{"compound": "CH adsorbed on Mo(321)", "method": "rev-vdW-DF2", "net adsorbate charge (Bader partitioning of the electron density) [e]": -1.01, "work function change upon adsorption at one adsorbate per 1.11 nm² [eV]": -0.07, "ω_max of the adsorbate (harmonic) [cm⁻¹]": 2891}
{"compound": "β-trisilicon tetranitride", "space_group": "#176", "system": "Al(Si), net spin 1 μB at charge 0 and 0 μB at charge -1", "method": "r2SCAN", "remark": "from an extrapolated curve; such values missed their lab check", "lattice relaxation energy in charge state 0, starting from the relaxed structure of charge state -1 [eV]": 0.34, "Huang-Rhys parameter for charge state 0, from the relaxed geometry of charge state -1": 5.0}